DFT results

Formula	Method	Result
selenium dopant replacing silicon at film site 2, next to 5 Ti and 3 Si atoms, in sample 1 of an amorphous Ti0.50Si0.50 contact to silicon	r2SCAN (our DFT code, on VASP's structure)	segregation energy with respect to a bulk site -1.50 eV; change in electron Schottky barrier height 0.037 eV
arsenic dopant replacing silicon at film site 13, next to 6 Ti and 2 Si atoms, in sample 6 of an amorphous Ti0.50Si0.50 contact to silicon	HSE06 (VASP, unrelaxed, k points: 2)	segregation energy with respect to a bulk site -0.8 eV; change in electron Schottky barrier height -0.011 eV
B for Si in plane 1 (site 1, with 1 Ti and 4 Si as neighbours) at a contact of amorphous Ti0.50Si0.50 on Si, sample 23	HSE06+SOC	segregation energy with respect to a bulk site -0.89 eV; change in electron Schottky barrier height 0.210 eV
Ga for Si in plane 1 (site 4, with 4 Ti and 4 Si as neighbours) at a contact of amorphous Ti0.50Si0.50 on Si, sample 3	HSE06+SOC	segregation energy with respect to a bulk site -1.41 eV; change in electron Schottky barrier height 0.035 eV
phosphorus impurity replacing the silicon atom at site 3 (surrounded by 4 Ti and 2 Si) in atomic plane 1 of sample 6 of an amorphous Ti0.50(Si,Ge)0.50 contact to Si0.5Ge0.5	r2SCAN (VASP, unrelaxed, cells: 2, k points: 2)	segregation energy with respect to a bulk site -1.49 eV; change in electron Schottky barrier height -0.064 eV
substitutional As on the Ge site coordinated by 1 Ti and 4 Ge (site 1) in an amorphous Ti0.33(Si,Ge)0.67 contact layer on Si0.5Ge0.5 (sample 2)	r2SCAN (VASP, relaxed, k points: 4)	segregation energy with respect to a bulk site -0.99 eV; change in electron Schottky barrier height -0.123 eV; dopant-induced volume change -0.658 Å^3
P substituting for Si in plane 5 (site 4, 4 Si neighbors) at the a-Ti0.50Si0.50/Si interface, sample 14	r2SCAN (our DFT code, on VASP's structure)	segregation energy with respect to a bulk site -0.08 eV; change in electron Schottky barrier height -0.636 eV
S_Si at the a-Ti0.50Si0.50/Si contact (plane 4, site 6, 4 Si neighbours, wide sample 8)	HSE06+SOC	segregation energy with respect to a bulk site -1.63 eV; change in electron Schottky barrier height -0.460 eV